Simulation summary

Task: estimate the r²SCAN on r²SCAN+rVV10 geometries result for a slab model of the orthorhombic Pca21 Hf<sub>0.5</sub>Zr<sub>0.5</sub>O<sub>2</sub> (100) surface (free-standing, 6 cation layers) (polar along c, Hf and Zr alternating plane by plane, 1×2 supercell, clean, 2 Sc replacing Hf and 1 missing O per 51 Å² cell, dopants placed in the subsurface cation layer of the face that had the lower vacuum level prior to doping) (remark: the same calculation in r2SCAN+rVV10 missed its lab check; the doped film is only metastable; the doped film is only metastable with the dopants in the middle; includes a rearrangement of a face with the dopants in the middle).
Answer: segregation energy from the film center, negative if favorable -0.085 eV per Sc

Task: estimate the r²SCAN on r²SCAN+rVV10 geometries result for a free-standing (100) film of 6 cation layers cut from β (C2/m) Ga2O3 (indexed on a 12.2 × 3.0 × 5.8 Å cell, 2×1 cell, bare, doped with 1 Sc for Ga per 35 Å² cell, dopants in the outermost cation layer) (remark: the same calculation in r2SCAN+rVV10 missed its lab check).
Answer: segregation energy from the film center, negative if favorable -0.200 eV per Sc